gaseous IrO(acac)(cod), acac: acetylacetonate, cod: 1,5-cyclooctadiene; ωB97X-D3(BJ); electric dipole magnitude 4.34 D
gas-phase ion-pair formation e⁻ + P(NHMe)3 → P(NHMe)2⁺ + NHMe⁻ + e⁻; r2SCAN-D4//ωB97X-D3(BJ) (remark: not checked against measurements); thermochemical threshold E_th(0 K) 8.32 eV
zircon-type ZrSiO4, Vac_{O}–H_{i} center, defect charge of -1; r2SCAN meta-GGA (remark: such values missed their lab check; the frozen core may make Si's shifts 10 to 20% too large); initial-state ΔBE(Si 2p) vs. defect-free crystal (single atom at r = 1.7 Å from defect center) -0.93 eV; initial-state ΔBE(Si 2p) vs. defect-free crystal (single atom at r = 3.2 Å from defect center) -0.21 eV
surface reaction COH_ads → CO_ads + H_ads on RuAl(110), Al/Ru termination; rev-vdW-DF2 (remark: this method missed its lab check); reaction barrier measured from the adsorbed reactant 0.86 eV
an extra Ni atom in amorphous SiOCN with 11% H, charge +1, Fermi level at mid-gap, mean over cells' lowest sites; HSE06 on r2SCAN geometries (remark: not checked against measurements; the glass is a bond-switching model); solution energy relative to a free nickel atom -1.92 eV
a-InGaO (In:Ga = 1:2), Ga atom (bonded to 4 O at 1.78 to 1.87 Å), no defects, quench #8; r2SCAN with semicore states (remark: such values missed their lab check; a learned potential made the glass; the sign means little, as η is near 1); C_Q (e²qQ/h) of ⁷¹Ga -19.4 MHz
a-InZnO (In:Zn = 5:1), O atom (neighbours In at 2.08 Å (which has 5 O), In at 2.14 Å (5 O), In at 2.17 Å (5 O); 3.99 Å from the defect) at interstitial H (charge -1; as H on metal; nearest metals In at 1.9 Å, In at 2.0 Å, Zn at 2.7 Å, In at 2.9 Å and In at 3.5 Å); r2SCAN ΔSCF (remark: not checked against measurements; a learned potential made the glass; usually not the lowest form at this charge; includes a lasting rearrangement of the glass; without the cell's charged background, about 0.2 eV higher per unit of positive charge); ΔBE(O 1s) relative to the O mean in the defect-free film -0.34 eV
the gas-phase protolysis Sn(CH3)(NH2)3 + NH3 → Sn(NH2)4 + CH4; ωB97M-V//ωB97X-D3(BJ) (remark: this method missed its lab check on activation energies); singlet TS enthalpy relative to isolated reactants (T = 298 K) 150.3 kJ/mol
α-quartz GeO2, point defect Au_{Ge}; HSE06 hybrid DFT; E_ZPL (electron capture, initial charge 0) 3.24 eV; Franck–Condon relaxation energy on electron trapping by the 0 charge state 0.98 eV; average phonon energy for electron capture in charge state 0 72 meV; lower bound on the electron–phonon coupling strength (Huang–Rhys S) for electron capture at defect charge 0 13.7; classical CC-diagram barrier to nonradiative electron trapping by a defect of charge 0 1.29 eV; vertical emission energy for radiative electron capture by the 0 state 2.25 eV
interfacial Fe in the Mo(110)/Si3N4(0001) coincidence interface (beta polymorph of Si3N4), interfacial solute density of one atom per 1.05 nm², 15:2 surface cells in coincidence at 19.5°, Si3N4 side strained by 3.6% and 1.5%; DFT (PBEsol) (remark: the same calculation in r2SCAN missed its lab check; an idealized interface, with no sites tried inside the Si3N4; the fracture surfaces are metastable; the parted face has a broken bond, near which the guest sits; includes a transfer of charge that parted faces wouldn't have); effect of solute on work of separation, per solute atom, Rice-Wang (positive = cohesion-enhancing, negative = embrittling), Si3N4-side fracture surface carrying the solute -0.05 eV
Bi-for-Ru substitution in amorphous Ru50Ti50, avg. over sites; PBEsol on r2SCAN geometries (remark: not checked against measurements; a learned potential made the glass); E_sub with μ_Bi and μ_Ru set to the bulk elements 1.27 eV
decomposition of *(CH3)2NNH2 to *N(CH3)2 and *NH2 on C6H6-modified Mo(110) (C6H6 coverage 1.7 nm⁻²), supercell area of 1.75 nm²; r2SCAN+rVV10//rev-vdW-DF2 (remark: the same calculation in rev-vdW-DF2 missed its lab check on clean surfaces' barriers; the clean surface's cell may differ in width); ΔE_TS relative to the clean surface (gas-phase reference for both) 0.34 eV